Simulation summary

formula  space group  case  method  remark  result
H-covered Si0.5Ge0.5(100) surface (2×1, 1 H on each dimer atom)  -  etch step (*Si)2(*SiH)Ge(OH) + H2O(g) → (*Si)(*SiH)Ge(OH)2 + *SiH (H2O breaking the Ge-Si back bond), cleavage of the 2.42 Å bond of the Ge initially coordinated by O at 1.81 Å and Si at 2.40, 2.42 and 2.46 Å, cell area 1.22 nm²  r2SCAN+rVV10  one random arrangement of the alloy  length of the new germanium–oxygen bond in the reaction product 1.80 Å; length of the new silicon–hydrogen bond in the reaction product 1.48 Å
alpha-quartz SiO2  P3221  C on Si's site next to F on O's site, charge 0, spin 1/2, about C1 symmetry, nucleus: F with 1 Si at 1.58 Å, part of the defect, 2.85 Å from the atom with the most spin  DD-PBE0 on HSE06 geometries  -  isotropic part of the fluorine-19 hyperfine coupling 15.1 MHz; b(¹⁹F) in A∥ = a + 2b 2.26 MHz; local spin population from Voronoi analysis 0.002 electrons
tetragonal SrTiO3  I4/mcm  vacancy of Sr, charge -1, spin 1/2, about C1 symmetry, nucleus: Sr with 12 O at 2.55 to 3.03 Å, 3.03 Å from the atom with the most spin  DD-PBE0 on HSE06 geometries  this charge is never the stable one; some of the distortion may be the host's own  electric quadrupole coupling constant of strontium-87 5.13 MHz; local spin population from Voronoi analysis -0.002 electrons
underdense amorphous InGaZnO4 of density 5.53 g/cm³  -  Ga atom (bonded to 4 O; 4.00 Å from the defect) at an O vacancy (charge 0; the missing O was bonded to 1 In, 1 Ga and 2 Zn; nearest metals In at 1.9 Å, Zn at 2.0 Å, Zn at 2.2 Å, Ga at 2.3 Å and Zn at 3.6 Å)  HSE06 on r2SCAN geometries  such values missed their lab check; a learned potential made the glass  quadrupole interaction constant C_Q of the ⁷¹Ga nucleus 14.9 MHz
aqueous-phase scission of the silicon–oxygen bond in Si(OH)F2-OSiH3 (a molecular model for SiO2) by the F⁻ ion  -  with 6 extra explicit water molecules and 1 M etchant, via an associative route  ωB97M-V/SMD//B3LYP-D4  this method missed its lab check  in vacuo electronic energy contribution to the free energy of activation at 25 °C 72.7 kJ/mol; implicit-solvent correction to the activation free energy at 25 °C -26.0 kJ/mol; zero-point energy contribution to the Gibbs free energy of activation at 25 °C -2.3 kJ/mol; thermal enthalpy term in the activation free energy at 25 °C -5.3 kJ/mol; entropy correction (-TΔS) to the Gibbs activation energy at 25 °C 12.6 kJ/mol
clean Cu(111)  -  reaction [C2H5S]* + HfCp(NMe2)3 → NMe2* + [C2H5S]Hf(C5H5)(NMe2)2 (HfCp(NMe2)3 = (cyclopentadienyl)tris(dimethylamido)hafnium) at a full inhibitor layer of ethanethiol (bound by EtSH → C2H5S* + ½ H2; 6.1 per nm²), less one molecule per cell,, A = 1.48 nm², P = 10 Pa  transition-state theory on optB88-vdW//r2SCAN+rVV10  not checked against measurements; from a constrained structure, not a true saddle; the separated products may be too high; with estimated vibrations  log10 of the net rate per site in s⁻¹ at 150 °C, for this reaction in the absence of competing ones -23.6; log10 of the net rate per site in s⁻¹ at 250 °C, for this reaction in the absence of competing ones -19.6; log10 of the net rate per site in s⁻¹ at 350 °C, for this reaction in the absence of competing ones -16.9
two-step (AB) thermal ALD of Mo on single-crystal Mo(111), A = MoCl4, B = NH3  -  doses: 10 Pa for 2 s then 100 Pa for 10 s, with 5 s purges  a mean-field microkinetic model on optB88-vdW//rev-vdW-DF2 (worse than guessing on published processes)  this model missed its lab check; saturation is unsure, as dense layers rebuild the surface; self-limited growth  net Mo GPC at 400 °C 0.47 atoms/nm²
2×1-reconstructed Si(100) slab with both atoms of every dimer singly F-terminated  -  surface F atom (bonded to Si, and to Hf of the adsorbate; level with the adsorbate-free surface's top heavy atom; one of 2 alike) beside reacted HfCl4 (split into Cl3FHf (with F from the slab, on F) and Cl (on Si)), adsorption density 0.85 nm⁻²  r2SCAN+rVV10  other products may be lower  F-Si bond distance 1.63 Å; length of the F-Hf bond to the adsorbed species 2.60 Å
polar Pca2₁ ZrO2 containing Sc on 6.25% of cation sites together with compensating O-site vacancies on 1.56% of O sites  -  (111)-oriented film at +3% biaxial strain, single Zr30Sc2O63 special quasirandom structure  r2SCAN+rVV10  the polar phase is strongly distorted  average dynamical charge of Sc, Born (transverse) 3.95 e; average dynamical charge of Zr, Born (transverse) 5.34 e; average dynamical charge of O, Born (transverse) -2.67 e
amorphous oxide with a metal composition of In:Ga:Zn = 1:4:1  -  O atom (bonded to 1 In and 2 Ga; 2.85 Å from the defect) at an O vacancy holding one H (charge +1; as H on metal; the missing O was bonded to 1 In and 2 Ga; nearest metals Ga at 1.9 Å, In at 2.5 Å, Ga at 2.9 Å, Ga at 2.9 Å and Ga at 3.3 Å)  DFT (r2SCAN)  such values missed their lab check; a learned potential made the glass  ¹⁷O quadrupole coupling constant (C_Q) 4.46 MHz; electric field gradient asymmetry parameter 0.35
Heusler LiAg2In  -  -  hybrid DFT (HSE06)  not checked against measurements  ballistic-limit conductance per cross-sectional area, current crossing the (001) plane 0.803 ×10¹⁵ S/m²; ballistic-limit conductance per cross-sectional area, current crossing the (110) plane 0.774 ×10¹⁵ S/m²; ballistic-limit conductance per cross-sectional area, current crossing the (111) plane 0.801 ×10¹⁵ S/m²; orientation-averaged ballistic conductance per unit area 0.791 ×10¹⁵ S/m²
alpha-Al2O3  R-3c  Co on Al's site, charge -1, 3 unpaired electrons, no free-carrier scattering, 1e20 defects/cm³, averaged over directions  PBEsol (partly with r2SCAN force constants) + T-matrix and Boltzmann transport  the same calculation in r2SCAN missed its lab check on dopants that give free carriers; the defect's scattering is probably a little low; leaves out scattering by the defect's spin or reorientation  lattice thermal conductivity κ_L at 200 K 51.9 W/m·K; lattice thermal conductivity κ_L at 400 K 21.9 W/m·K; lattice thermal conductivity κ_L at 600 K 14.5 W/m·K